Simulation summary

Fe5Ni4 (space group I4/mmm) / r²SCAN / incompressibility: 188 GPa